Computed values

formula; symmetry; system; theory; remark; EA [eV]
CaLa2ZrO6 (11-20); R-3, No. 148; slab thickness = 6.0 Å; DFT-PBEsol; doubtful: this method may have relaxed the cell to another structure than the given one; 2.07
In2Sb4Se4Te5; -; 2D sheet; DFT-PBEsol; -; 4.80
Li2TlAsS4 (100); I-42m, No. 121; slab thickness = 13.2 Å; rev-vdW-DF2; -; 4.48
PbSnS2 (010); C2/m, No. 12; slab thickness = 8.2 Å; DFT (LDA); -; 3.76
Cd6Se5Te (10-10); P31m, No. 157; slab thickness = 19.6 Å; DFT-HSE06; -; 4.25
ordered Hg0.5Zn0.5Te (010); Pna21, No. 33; slab thickness = 8.9 Å; DFT-HSE06; -; 3.60
MgZn3O4; I4/mmm; (100) surface, 6.4 Å film; DFT-PBEsol; -; 3.80
ordered Cd0.8Hg0.2S0.8Te0.2 (100); Imm2, No. 44; slab thickness = 8.5 Å; DFT-PBEsol; -; 4.42